ordered Ba0.5Sr0.5La2MgO5 in I422, #97 by r2SCAN+D3(BJ)-ATM (remark: without LO-TO splitting) => highest Γ-point phonon frequency 644 cm⁻¹
ordered Ta0.25Nb0.75As0.5P0.5 in Cm, #8, -1.2% biaxial strain in the (001) plane by MACE-MPA-0 (machine-learned potential) => lowest ω_opt(Γ) (< 0 if imaginary) 111.0 cm⁻¹
ordered Sr0.5Ca0.5Ir2Ge2 in Cmmm, #65 by WC => calculated electronic band gap 0.00 eV
Br1 Ca2 F3 in Pn-3m, #224 by DFT-r2SCAN (remark: doubtful: the cell and its end members may not have kept one structure) => enthalpy of mixing ΔH_mix from the Fm-3m end members CaF2 and CaBr2 389.9 meV/atom